Calculations on SnC (space group Imm2) (on the lattice of GeC) with HSE03 yield a calculated energy band gap of 0.0 eV. Calculations on NaRb2TlI6 (space group R-3) with r2SCAN+rVV10 yield a calculated energy band gap of 0.9 eV. With hybrid DFT (HSE06), we obtain for YCd2AsO6 (space group R3) a calculated energy band gap of 3.5 eV. Calculations on LaCu4Pd (space group F-43m) (constrained to the LaPt4Pd lattice) with DFT (r2SCAN) yield a calculated energy band gap of 0.0 eV. With HSEsol, we obtain for Ir2Si3 (space group P-3m1) a calculated energy band gap of 0.0 eV. Calculations on Li2BaAsP (space group I4mm) with hybrid DFT (HSE06) yield a calculated energy band gap of 0.8 eV. Calculations on Li2MgZnH6 (space group R3) (at a pressure of 3 GPa) with evGW0@r2SCAN yield a calculated energy band gap of 4.9 eV. With DD-r2SCANH, we obtain for Hg2SiSeS3 (space group P1) a calculated energy band gap of 2.2 eV. Calculations on AsTaO4 (space group I41/a) with evGW@r2SCAN yield a calculated energy band gap of 3.1 eV. With DD-r2SCANH+SOC, we obtain for Sn3Pb5O12 (space group P1) ((001) biaxial strain, ε = -0.5%) a calculated energy band gap of 2.0 eV. With hybrid DFT (HSE06), we obtain for MnPtBr6 (space group R-3) (remark: not the ground state) a calculated energy band gap of 2.0 eV. Calculations on RbTaOI4 (space group C2) with HSE06+D3(BJ) yield a calculated energy band gap of 1.8 eV. With WC, we obtain for NbAl2 (space group P2/m) a calculated energy band gap of 0.0 eV. With hybrid DFT (HSE06), we obtain for 4H-Ge (space group P63/mmc) (started as P63/mmc) a calculated energy band gap of 0.6 eV. With hybrid DFT (HSE06), we obtain for W5MoSi2 (space group P-4m2) (constrained to the V5MoSi2 lattice) a calculated energy band gap of 0.0 eV. With MVS, we obtain for eta-AuSn4 (space group Ccce) (under uniaxial strain of +1.6% in the [100] direction) a calculated energy band gap of 0.0 eV. Calculations on Sr2K3TlO4 (space group Cm) with rVV10 yield a calculated energy band gap of 1.3 eV. Calculations on Cs2SrF4 (space group I4/mmm) with r2SCAN+rVV10+SOC yield a calculated energy band gap of 6.4 eV. Calculations on Pt2P3N (space group P2_1) (under uniaxial strain of -3% in the [010] direction) with PBE0 yield a calculated energy band gap of 1.4 eV. With DD-r2SCANH, we obtain for Li2InGaSe4 (space group I-4) a calculated energy band gap of 3.4 eV. Calculations on rubidium hexachlorozirconate (Rb2ZrCl6) (space group R-3) ((11-20) biaxial strain, ε = +1.2%) with HSE06+D3(BJ) yield a calculated energy band gap of 4.9 eV. With r2SCAN+rVV10, we obtain for As4Te3 (space group R-3m) (at a pressure of 1.5 GPa) a calculated energy band gap of 0.0 eV. With HISS+SOC, we obtain for Sr2AlO3H (space group I4mm) ((110) biaxial strain, ε = +1.5%) a calculated energy band gap of 6.0 eV. Calculations on Ba3MoO6 (space group C2/m) ((010) biaxial strain, ε = +2%) with r2SCAN+D3(BJ) yield a calculated energy band gap of 2.3 eV.